- amorphous InGaZnO4 cooled from the melt at 3 K/ps, Ga atom (bonded to 5 O; to 4 O without the defect; 3.71 Å from the defect) at an O vacancy holding two H (charge 0; as two H on metals; the missing O was bonded to 2 In and 1 Zn; nearest metals In at 2.0 Å, In at 2.1 Å, Zn at 2.2 Å, Ga at 2.9 Å and Zn at 3.3 Å): r²SCAN (remark: such values missed their lab check; a learned potential made the glass) ⁷¹Ga quadrupolar coupling constant C_Q -17.1 MHz, electric-field-gradient (EFG) asymmetry η 0.84